Calculations on I4MnRb2 in I4/mmm (-1.5% isotropic strain within the (001) plane) with optB86b-vdW+U yield a largest single-site spin moment (m_max) of 4.578 Bohr magnetons.

With r²SCAN, we obtain for CaMg2S3 in C2/m an atomic volume of 19.4 Å³/atom.

Calculations on BaEu4Y in P4/mmm (with the lattice vectors of BaEu4Ca) with SevenNet-l3i5 (machine-learned potential) (remark: without LO-TO splitting) yield a maximum zone-center phonon frequency (no LO-TO splitting) of 95 cm-1.

Calculations on CuP2Tb in I-4m2 with GGA-PBEsol yield a density of electronic states g(E) within roughly 0.2 eV on either side of the Fermi level of 2.067 states/eV per atom, an average vF of 0.797 10⁵ m/s, a spin polarization near the Fermi level of -87.95 % and a largest single-site spin moment (m_max) of 5.696 Bohr magnetons.

Calculations on BaPRb in P63/mmc with GGA-PBEsol (remark: without LO-TO splitting) yield a maximum zone-center phonon frequency (no LO-TO splitting) of 176 cm-1.

Calculations on Pt3WZn2 in P4/mmm with rev-vdW-DF2 yield a computed energy gap of 0.00 eV.

Calculations on CaK2S4Sn2 in C2/m (+3.6% isotropic strain within the (100) plane) with GGA-PBEsol yield a unit-cell parameter a of 15.86 Å, a b-axis lattice constant of 4.176 Å, a unit-cell parameter c of 10.64 Å, a ρ_calc of 2.913 g/cm3, an average distance from each atom to its closest neighbor of 2.700 Å and a shortest S–neighbor distance in the first coordination shell of 2.472 Å.

With PBE0-1/3, we obtain for Mg2N2Zn in I4/mmm (-2% strain applied along the [100] axis) a computed smallest direct gap of 2.507 eV.

With DFT-LDA, we obtain for BaF6Si in R-3m (+1% strain applied along the [0001] axis) a total energy per atom referenced to zero strain of 0.541 meV/atom and a uniaxial stress (tension positive) of 1.457 GPa.

With r²SCAN+D3(BJ), we obtain for Br3HgLi in C2/m a wavenumber of the lowest-lying optical phonon at the Brillouin zone centre (negative if imaginary) of 11.18 cm-1.

With WC, we obtain for C3Mg2 in C2/m (+3% isotropic strain within the (100) plane) a total energy per atom referenced to zero strain of 8.118 meV/atom and an average in-plane stress (σxx + σyy)/2 (tensile > 0) of 3.726 GPa.

With GGA-PBEsol, we obtain for Al3AsSb2 in P-4m2 a bulk modulus B0 of 59 GPa.